Computed values

We ran DFT-PBEsol on YAsSe (010) (space group No. 62) (9.6 Å thick) and found that its mean distance to the closest neighbouring atom is 2.760 Å, its film thickness measured between the outermost atomic centers is 7.981 Å and its shortest interatomic distance is 2.632 Å.
When Ti₂Ir₃Sn₂ (112̄0) (space group No. 160) (11.0 Å thick) is calculated with DFT-r2SCAN, the mean distance to the closest neighbouring atom is 2.596 Å, the film thickness measured between the outermost atomic centers is 9.495 Å and the shortest interatomic distance is 2.451 Å.
We ran DFT-r2SCAN on the (110) surface of TiB (space group Pnma) (8.1 Å film) and found that its mean distance to the closest neighbouring atom is 2.019 Å, its film thickness measured between the outermost atomic centers is 7.554 Å and its shortest interatomic distance is 1.724 Å.
When RbLiWO₄ (100) (space group No. 82) (11.5 Å thick) is calculated with DFT-HSE06, the mean distance to the closest neighbouring atom is 1.928 Å, the film thickness measured between the outermost atomic centers is 10.16 Å and the shortest interatomic distance is 1.744 Å.
We ran DFT-r2SCAN on the (110) surface of WRhPt (space group I4mm) (9.7 Å film) and found that its mean distance to the closest neighbouring atom is 2.627 Å, its film thickness measured between the outermost atomic centers is 7.809 Å and its shortest interatomic distance is 2.541 Å.
When a (10-10) film of CaPtAl (about 12 Å thick (on the ordered crystal's own axes), with Sr for the outermost Ca) is calculated with DFT-PBEsol, the mean distance to the closest neighbouring atom is 2.689 Å, the z_max − z_min of the atomic positions is 11.35 Å and the substituent–host NN distance in the slab is 3.035 Å.
When Zr₃ZnN (110) (space group No. 63) (9.5 Å thick) is calculated with DFT-r2SCAN, the mean distance to the closest neighbouring atom is 2.312 Å, the film thickness measured between the outermost atomic centers is 8.414 Å and the shortest interatomic distance is 2.064 Å.
When Co₂PtNi₄ (100) (space group No. 44) (5.1 Å thick) is calculated with DFT-PBEsol, the mean distance to the closest neighbouring atom is 2.388 Å, the film thickness measured between the outermost atomic centers is 3.821 Å and the shortest interatomic distance is 2.352 Å.